At the r2SCAN level, In3Al2P3As2 (space group Imm2, #44) (+2% (001) biaxial strain, out-of-plane dimension fixed) shows a lowest optical phonon frequency at Γ (imaginary shown as negative) of 50.78 cm^-1. At the PET-OMat-S (machine-learned potential) level, YCuPb5 (space group P4/mmm, #123) shows an elastic modulus C44 of 2.93 GPa and a polycrystalline Poisson's ratio ν (Hill average) of 0.444.